r2SCAN meta-GGA gives CsPbSi2O4Cl (P-3m1) a mass per unit volume of 3.71 g/cm^3, a formation energy ΔEcp relative to the most competing phases of 139 meV atom⁻¹, a cohesive energy of 5.21 eV per atom and a density of states at the Fermi level of 0.02 per eV per atom. evGW0 predicts that α-Li3BN2 has a theoretical band gap of 5.9 eV. r2SCAN meta-GGA predicts that SrLa4O6 (Cmcm) has a theoretical band gap of 0.0 eV. HSE06 hybrid DFT gives CsCuCl2 (I4/mcm) a theoretical band gap of 4.3 eV. HSE06 hybrid DFT predicts that GaNbSi22O48 (P1) has a theoretical band gap of 5.8 eV. HSE06 hybrid DFT predicts that Cu2ThUN2Se2 (Pmma) has a total magnetic moment per atom of 0.0 μB per atom. r2SCAN meta-GGA predicts that LiNdW2O8 (I-4) (remark: 4f moments left out) has a total magnetic moment per atom of 0.0 μB per atom. r²SCAN+U gives wolframite-type MgWO4 a formation energy from the elements of -2.6 eV per atom. In experiments on MgWO4 (P2/c), the formation enthalpy is -345.2 kcal/mol (298 K). the study of a defect (r²SCAN+rVV10, against HSE06's band edges, with one trapped carrier's self-interaction removed) gives the Li_Mg defect in Mg2CdTe3 (Cmc21) a defect formation energy for a midgap Fermi level, minimized over the allowed atomic chemical potentials of 0.15 eV. r2SCAN meta-GGA gives RhIrO4 (Cmmm) a bulk modulus B0 of 277 GPa. r2SCAN meta-GGA predicts that Zr3TeO8 (P1) has a mass per unit volume of 5.95 g/cm^3, a formation energy ΔEcp relative to the most competing phases of 51 meV atom⁻¹ and a cohesive energy of 6.53 eV per atom. r2SCAN meta-GGA predicts that LaCuSb (P63/mmc) has a formation energy from the elements of -0.9 eV per atom. r2SCAN meta-GGA gives NaLi2NbSi4O12 (P21) a mass per unit volume of 3.19 g/cm^3, a formation energy ΔEcp relative to the most competing phases of 14 meV atom⁻¹ and a cohesive energy of 6.03 eV per atom. r²SCAN+rVV10 predicts that Li2MgSnSe4 (Pmn21) has a formation energy from the elements of -1.1 eV per atom. r²SCAN+rVV10 predicts that BaTm2Te4 (Pnma) has a shear elastic modulus of 25 GPa and a Young's modulus (Y) of 63 GPa. r²SCAN+rVV10 predicts that the (112) surface of Sm3AlO6 (P21/c) (remark: about 0.5 eV more on a face of like energy; 4f levels left out) has a semi-local DFT electron affinity (EA) of 1.17 eV and an E_vac − E_VBM (semilocal DFT) of 6.02 eV.